First-principles data

At the DFT-r2SCAN level, double perovskite GeLa₂MgO₆ ((0001) in-plane biaxial strain of -1%) (remark: doubtful) shows a hole mass (harmonic mean over directions) of 1.733 m_e. According to DFT-PBEsol, Au₂HgS₃SeSi (space group Cm, No. 8) (remark: without LO-TO splitting) has a highest zone-center phonon frequency of 494 cm⁻¹. According to DFT-PBEsol, C₂La₃ (space group R-3m, No. 166) (at a pressure of 5 GPa) has a volume of 22.0 Å³ per atom. At the r²SCANh level, Au₃HfNaTe₄ (space group P-43m, No. 215) (biaxially strained by +3.6% in the (001) plane, cell otherwise fixed) shows a calculated smallest direct gap of 1.508 eV.